## bare Cu(111) surface relative to amorphous HfO2 with 6.7 OH nm⁻², initial uptake of bis(cyclopentadienyl)dimethylhafnium with no inhibitor, precursor at 10 Pa
transition-state theory on rev-vdW-DF2//r2SCAN+rVV10 (no better than guessing on published processes) results
remark: this method missed its lab check on sticking probabilities; first steps on ideal surfaces, not a film's selectivity; one patch of a glass that a learned potential made; the limits are for a further step that takes 1 s or no time; this approach missed its lab check on selectivity; uptake on Cu(111) may be too high
lower limit of log10 of the uptake rate on Cu(111) over that on HfO2 (150 °C): -6.7
lower limit of log10 of the uptake rate on Cu(111) over that on HfO2 (250 °C): -5.1
lower limit of log10 of the uptake rate on Cu(111) over that on HfO2 (350 °C): -3.9
upper limit of log10 of the uptake rate on Cu(111) over that on HfO2 (150 °C): -3.0
upper limit of log10 of the uptake rate on Cu(111) over that on HfO2 (250 °C): -2.3
upper limit of log10 of the uptake rate on Cu(111) over that on HfO2 (350 °C): -1.8